We ran HSE06+D3(BJ)//r2SCAN+rVV10 on an isolated Ag atom adsorbed on 1L-MoS$_{2}$ at +3% biaxial strain (remark: the same calculation in r2SCAN+rVV10 missed its lab check on metal adatoms) and found that its E$_{b}$ of the adatom relative to the free atom (negative = bound) is -1.038 eV. We ran HSE06 ΔSCF on r2SCAN geometries on an O atom (neighbours Ga at 1.97 Å (which has 5 O), Ga at 2.05 Å (6 O), In at 2.33 Å (6 O), In at 2.33 Å (6 O)) in amorphous In-Ga oxide (In:Ga = 3:1) (defect-free, quenched sample 6) (remark: not checked against measurements; a learned potential made the glass) and found that its O 1s core-level binding energy shift relative to the O average in the defect-free film is -0.47 eV. When tetragonal (P42/nmc) ZrO$_{2}$ with Al on 12.5% of the cation sites and charge-compensating vacancies on 3.12% of the O sites, the dopants clustered on neighbouring sites (stress-free, Zr28Al4O62 cell) is calculated with PBEsol (remark: not checked against measurements; the tetragonal cell is distorted, and is tetragonal only on average), the one third of the trace of the optical dielectric tensor is 5.22. When the reaction of WOCl$_{3}$I with HI to form WOCl$_{2}$I$_{2}$ and HCl in the gas phase is calculated with CCSD(T)//ωB97X-D3(BJ) (remark: the same calculation in ωB97M-V missed its lab check on activation energies; its basis overbinds saddles with such heavy atoms, so the barrier is probably too low), the ΔH‡(298 K) relative to separated reactants on the singlet surface is 39.1 kJ mol⁻¹. When the recoil ejection of F from the surface of GaN(0001) with three F for every four top Ga atoms (kick along the outward normal to the F atom, which has 2 F-Ga bonds to the surface and lies 0.50 Å below the highest atom, 1.05 nm² cell at 0 K) is calculated with PBEsol on r2SCAN geometries (remark: not checked against measurements), the rigid dissociation energy for loss of neutral F (no atoms relaxed) is 6.03 eV. We ran LDA on perovskite-phase BaTiO$_{3}$ with Y occupying 2 of the Ba sites and Al occupying 2 of the Ti sites in 8 formula units (one quasi-random cell, stress-free, space group Cm, pseudocubic axes a ≤ b ≤ c) (remark: not checked against measurements) and found that its lattice parameter a is 3.869 Å, its length of lattice vector b is 3.869 Å, its cell parameter along the c axis is 3.929 Å, its cell volume per formula unit is 58.81 Å3, its average bond angle at anions shared by neighboring octahedra is 172.0 deg and its largest departure of a unit-cell angle from 90° is 0.2 deg. We ran LAK with a full core hole on r2SCAN geometries on an O atom (neighbours Ga at 1.88 Å (which has 4 O), Zn at 2.07 Å (4 O), In at 2.10 Å (4 O), Zn at 2.49 Å (5 O); 2.48 Å from the defect) at an O vacancy (charge +2; the missing O was bonded to 1 In, 1 Ga and 2 Zn; nearest metals In at 2.2 Å, Zn at 2.3 Å, Ga at 2.5 Å, Zn at 2.6 Å and In at 3.6 Å) in amorphous In-Ga-Zn oxide (In:Ga:Zn = 3:2:1) (1 eV broadening, energy scale calibrated to ZnO's measured peak) (remark: not checked against measurements; a learned potential made the glass; includes a lasting rearrangement of the glass) and found that its σ$_{peak}$ (O K-edge absorption, 1st of 2 peaks) is 1.31 Mb and its O K-edge XAS peak cross-section (peak 2 of 2) is 0.94 Mb. We ran r2SCAN+rVV10//rev-vdW-DF2 on CH3 adsorbed on Si-terminated NiSi2(111) precovered with 5.2 CH3 per nm² (1.15 nm² cell) (remark: the same calculation in rev-vdW-DF2 missed its lab check on clean surfaces) and found that its chemisorption or physisorption energy (negative if bound) is -2.40 eV and its E$_{ads}$ − E$_{ads}$(clean surface), positive if weaker is 0.31 eV. When Cl_O in the TiN(001)/a-ZrO$_{2}$/TiN(001) stack with 5.2 excess O per nm² (2.1 Å from the electrode's outer plane at interface 1, at a site bonded to 1 Ti + 2 Zr, 8.6×10¹³ per cm²) is calculated with HSE06 (remark: one site in one model; includes a wider rearrangement of the stack; not checked against measurements), the formation energy at the metal gate Fermi level, chemical potentials from Cl$_{2}$ and O$_{2}$ molecules is 3.33 eV. When an In atom (bonded to 5 O at 2.04 to 2.34 Å; 2.9 Å from the defect's centre; 3.6 Å into the amorphous InGa3Zn2O8 from the interface) at C on O's site with added H (charge +7; 2.9 Å into the amorphous InGa3Zn2O8 from the interface) in a stack of amorphous HfO2 on amorphous InGa3Zn2O8 is calculated with r2SCAN ΔSCF on HSE06 geometries (remark: atoms' shifts narrowly missed their lab check; one small model of the interface; includes a wider rearrangement of the stack; an unsure alignment; atoms move off their sites), the E$_{B}$(In 3d, with defect) − E$_{B}$(In 3d, same atom without defect) is 0.80 eV. When an O atom (bonded to 2 In and 1 Ga; 2.53 Å from the defect) at an O vacancy (charge 0; the missing O was bonded to 4 In; nearest metals In at 1.8 Å, In at 1.9 Å, In at 2.4 Å, In at 2.5 Å and Ga at 3.5 Å) in amorphous In-Ga-O with In:Ga = 2:1 is calculated with HSE06 on r2SCAN geometries (remark: such values missed their lab check; a learned potential made the glass), the NQCC C_Q for ¹⁷O is 3.86 MHz. When the reaction Si3H8* → SiH3SiH2SiH2* + H* on Si-terminated MnP-type RhSi(011) (axes b < a < c) precovered with 8.8 Cl per nm² (1.58 nm² cell) is calculated with RPBE//rev-vdW-DF2 (remark: the barrier may be too low, as DFT didn't follow the whole path), the activation barrier for the back reaction starting from separately adsorbed products is 0.90 eV and the apparent activation energy relative to the gas-phase reactant is 1.01 eV. When an O atom (of a hydroxyl; neighbours Ga at 1.85 Å (which has 4 O), Zn at 1.97 Å (4 O); H at 0.984 Å; 0.98 Å from the defect) at interstitial H (charge +1; as a hydroxyl; nearest metals Ga at 2.4 Å, Zn at 2.5 Å, Ga at 2.6 Å, Zn at 3.1 Å and Zn at 3.1 Å) in amorphous Ga-Zn-O with Ga:Zn = 1:1 (1 eV broadening, energy scale calibrated to ZnO's measured peak) is calculated with LAK with a full core hole on r2SCAN geometries (remark: not checked against measurements; a learned potential made the glass; includes a lasting rearrangement of the glass), the oxygen K-shell absorption cross-section σ at the spectrum's only peak is 1.56 Mb. When H absorbed interstitially just under the (10$\bar{1}$0) surface of Ru (the most weakly bound atom of an adsorbed layer of 14.4 H atoms/nm² (10 per cell), with the others left on the surface, most stable site up to 2.15 Å deep) is calculated with BEEF-vdW on rescaled rev-vdW-DF2 geometries (remark: the same calculation in rev-vdW-DF2 missed its lab check on pure metals), the energy relative to the H adatom is 0.74 eV. We ran r²SCAN on an ordered alloy with Y substituting for 1 of 4 Al atoms in AlN in No. 186 (wurtzite structure, neutral Al3YN4 cell of symmetry P3m1, Y fills whole (0001) planes, in shear on (10-10) along [-12-10], other stresses relaxed) (remark: not checked against measurements; the cell distorts with no load, and only one orientation of that was followed; a plane has slipped, so the cell is no longer wurtzite; earlier instabilities weren't tested) and found that its ideal shear strength (first maximum of the true stress) is 14.6 GPa, its engineering shear strain γ$_{m}$ corresponding to the stress maximum is 21 % and its relative change in theoretical shear strength compared with the undoped material is -26.8 %. We ran optB88-vdW//rev-vdW-DF2 on the reaction MoH2Cp2* → MoH2(cyclo[CCHCHCHCH])(Cp)* + H* on Mo(110) precovered with 10.3 CO per nm² (1.75 nm² cell) (remark: the same calculation in rev-vdW-DF2 missed its lab check on clean surfaces' barriers; the barrier may be far too high, as the path may not begin at the reactant's lowest pose; any barrier to entering the layer is left out) and found that its apparent activation energy relative to the gas-phase reactant is -0.72 eV. We ran r2SCAN+rVV10 on Mg_2 cluster on the clean InP(110) surface (lowest heaped or upright form) and found that its closest Mg···Mg contact within the cluster is 3.08 Å, its nearest-neighbour distance to surface P is 2.69 Å, its total Bader charge of the cluster is 1.40 e, its Hirshfeld-partitioned net spin moment on the supported cluster is 0.0 μB and its energy to detach the cluster from the support with its shape held frozen (positive if bound) is 2.17 eV. When the decomposition of surface-bound CH$_{4}$ to surface-bound CH$_{3}$ and H on Si-terminated NbSi$_{2}$(10$\bar{1}$2) bearing a CH$_{3}$ precoverage of 7.8 per nm² (1.53 nm² cell) is calculated with RPBE//rev-vdW-DF2 (remark: the surface itself rearranges; the layer rearranges into a higher form than its reference, and a lower one may exist; may include a further rebuilding of the surface), the activation barrier for the back reaction starting from separately adsorbed products is 0.85 eV. We ran rev-vdW-DF2//r2SCAN+rVV10 on the etch step (*O)3SiF + HF(g) → (*O)2SiF2 + *OH (HF breaking the Si-O back bond) on amorphous SiO2 with 4.1 OH per nm² (at a site where one Si atom starts bonded to F at 1.59, O at 1.60, O at 1.63, O at 1.63 Å, 1.45 nm² cell) (remark: r2SCAN+rVV10 missed its lab check on barriers; one patch of a glass that a learned potential made; one site of one small amorphous model; the reference surface relaxed to a lower form; the surface is metastable, as it has a lower form) and found that its activation energy from the adsorbed state is 1.19 eV. When an O atom (neighbours Ga at 1.85 Å (which has 4 O), Ga at 1.92 Å (4 O), Ga at 1.94 Å (5 O)) in amorphous In-Ga oxide (In:Ga = 1:2) (defect-free, quenched sample 6) is calculated with HSE06 ΔSCF on r2SCAN geometries (remark: not checked against measurements; a learned potential made the glass), the O 1s core-level binding energy shift relative to the O average in the defect-free film is 0.29 eV. When a Si–Ti defect pair (SiN–TiSi) in β-Si$_{3}$N$_{4}$ (charge +2, spin 3/2, on the N site with 3 Si at a mean 1.74 Å, about Cs symmetry, nucleus: Ti with 5 N at 2.34 to 2.75 Å and 3 Si at 2.56 to 2.66 Å, part of the defect and with the most spin) is calculated with HSE06 (remark: the ground state is unsure), the atomic spin population (Voronoi partitioning) is 2.160 electrons, the atomic s spin population ρ$_{s}$ (PAW sphere) is 0.019 electrons, the p-projected spin magnetization within the atom's PAW sphere is 0.019 electrons and the d-orbital spin population in the atom's PAW sphere is 1.846 electrons. When an O atom (bonded to 2 In and 1 Ga; 2.74 Å from the defect) at an O vacancy holding one H (charge +1; as H on metal; the missing O was bonded to 2 In and 2 Zn; nearest metals Zn at 1.9 Å, In at 2.0 Å, Zn at 2.3 Å, In at 2.4 Å and Ga at 3.4 Å) in amorphous InGaZnO$_{4}$ quenched at 3 K/ps is calculated with HSE06 on r2SCAN geometries (remark: such values missed their lab check; a learned potential made the glass; the sign means little, as η is near 1), the NQCC C_Q for ¹⁷O is 3.49 MHz. When a parallel bilayer of GaSe-type InS on ZrSe$_{2}$ in AbC AbbA stacking (sites lettered from the bottom, anions in capitals, strained to a common lattice) is calculated with rev-vdW-DF2 (remark: not checked against measurements), the dipole potential step (upper vacuum relative to lower vacuum) is -25.1 mV, the in-plane rigid-layer mode frequency is 16.9 cm-1 and the interlayer breathing mode frequency in the rigid-layer approximation is 29.6 cm-1. When Ga on Al's site near the interface of Al2O3 on Al0.25Ga0.75N(0001) (1.7 Å into the amorphous Al2O3 from interface 1, the Ga face, (0001), of Al0.25Ga0.75N against Al2O3, at a site bonded to 5 O) is calculated with HSE06 (remark: one site in one model; one charge is only metastable; the glass itself may hold the carrier; this method missed its lab check; includes rebonding), the mass-weighted atomic displacement on charge capture or emission, ΔQ (0/-2) is 7.2 amu^½ Å.